Simulation summary

When CaGa₂H (P3m1, no. 156) is calculated with the learned potential PET-MAD, at its own relaxed structure and not DFT's, the mean atomic volume of the MLFF-optimized structure is 17.18 Å^3/atom, the formation energy from a machine learning potential at its own optimized geometries is -0.419 eV atom⁻¹ and the machine-learned force field energy above the hull of competing phases at MLFF-optimised geometries is 100 meV/atom.
We ran the learned potential PET-MAD, at its own relaxed structure and not DFT's on Nb2CP2 (P-3m1) and found that its mean atomic volume of the MLFF-optimized structure is 14.83 Å^3/atom, its formation energy from a machine learning potential at its own optimized geometries is -0.393 eV atom⁻¹ and its machine-learned force field energy above the hull of competing phases at MLFF-optimised geometries is 498 meV/atom.
We ran the learned potential PET-MAD, at its own relaxed structure and not DFT's on RbGa₃Te₅ (Cm, no. 8) and found that its mean atomic volume of the MLFF-optimized structure is 34.78 Å^3/atom, its formation energy from a machine learning potential at its own optimized geometries is -0.602 eV atom⁻¹ and its machine-learned force field energy above the hull of competing phases at MLFF-optimised geometries is 28 meV/atom.
When La₂ThTl (P4/mmm, no. 123) is calculated with the learned potential PET-MAD, at its own relaxed structure and not DFT's, the mean atomic volume of the MLFF-optimized structure is 31.57 Å^3/atom, the formation energy from a machine learning potential at its own optimized geometries is -0.209 eV atom⁻¹ and the machine-learned force field energy above the hull of competing phases at MLFF-optimised geometries is 124 meV/atom.
We ran the learned potential PET-OMATPES, at its own relaxed structure and not DFT's on Mn₂Be₃B (P6₃/mmc, no. 194) and found that its mean atomic volume of the MLFF-optimized structure is 8.11 Å^3/atom, its formation energy from a machine learning potential at its own optimized geometries is -0.273 eV atom⁻¹ and its machine-learned force field energy above the hull of competing phases at MLFF-optimised geometries is 38 meV/atom.
When Zr2TiTa2Sb (P4/mmm) is calculated with the learned potential PET-MAD, at its own relaxed structure and not DFT's, the mean atomic volume of the MLFF-optimized structure is 20.15 Å^3/atom, the formation energy from a machine learning potential at its own optimized geometries is -0.159 eV atom⁻¹ and the machine-learned force field energy above the hull of competing phases at MLFF-optimised geometries is 225 meV/atom.
We ran the learned potential PET-MAD, at its own relaxed structure and not DFT's on Ti₂Ir₃Cu₂Au (P4/mmm, no. 123) and found that its mean atomic volume of the MLFF-optimized structure is 14.45 Å^3/atom, its formation energy from a machine learning potential at its own optimized geometries is -0.534 eV atom⁻¹ and its machine-learned force field energy above the hull of competing phases at MLFF-optimised geometries is 63 meV/atom.
When BaRuC (P4₂/mmc, no. 131) is calculated with the learned potential PET-MAD, at its own relaxed structure and not DFT's, the mean atomic volume of the MLFF-optimized structure is 21.82 Å^3/atom, the formation energy from a machine learning potential at its own optimized geometries is 0.374 eV atom⁻¹ and the machine-learned force field energy above the hull of competing phases at MLFF-optimised geometries is 436 meV/atom.
When aluminium monosulfide (AlS) (P6₃/mmc, no. 194) is calculated with the learned potential PET-MAD, at its own relaxed structure and not DFT's, the mean atomic volume of the MLFF-optimized structure is 16.31 Å^3/atom, the formation energy from a machine learning potential at its own optimized geometries is -0.572 eV atom⁻¹ and the machine-learned force field energy above the hull of competing phases at MLFF-optimised geometries is 466 meV/atom.
When KNbSb₂ (P6̄m2, no. 187) is calculated with the learned potential PET-MAD, at its own relaxed structure and not DFT's, the mean atomic volume of the MLFF-optimized structure is 28.50 Å^3/atom, the formation energy from a machine learning potential at its own optimized geometries is -0.405 eV atom⁻¹ and the machine-learned force field energy above the hull of competing phases at MLFF-optimised geometries is 59 meV/atom.
We ran the learned potential PET-MAD, at its own relaxed structure and not DFT's on AuSe2 (Pa-3) and found that its mean atomic volume of the MLFF-optimized structure is 22.75 Å^3/atom, its formation energy from a machine learning potential at its own optimized geometries is 0.016 eV atom⁻¹ and its machine-learned force field energy above the hull of competing phases at MLFF-optimised geometries is 99 meV/atom.
When BiAcI (P4/nmm, no. 129) is calculated with the learned potential PET-MAD, at its own relaxed structure and not DFT's, the mean atomic volume of the MLFF-optimized structure is 38.21 Å^3/atom, the formation energy from a machine learning potential at its own optimized geometries is -1.221 eV atom⁻¹ and the machine-learned force field energy above the hull of competing phases at MLFF-optimised geometries is 96 meV/atom.